Calculated properties

a-InGaZnO4 cooled at a rate of 270 × 10¹² K/s, O atom (neighbours Zn at 1.96 Å (which has 2 O), Zn at 1.97 Å (4 O), In at 2.16 Å (6 O), In at 2.23 Å (5 O); 3.18 Å from the defect) at interstitial H (charge -1; as H on metal; nearest metals Zn at 1.6 Å, Ga at 2.4 Å, Ga at 2.6 Å, Zn at 3.3 Å and Zn at 3.4 Å)
functional: HSE06 on r²SCAN geometries
remark: such values missed their lab check; a learned potential made the glass; usually not the lowest form at this charge; includes a lasting rearrangement of the glass
C_Q (e²qQ/h) of ¹⁷O: 1.73 MHz
asymmetry parameter of the nuclear quadrupole interaction: 0.59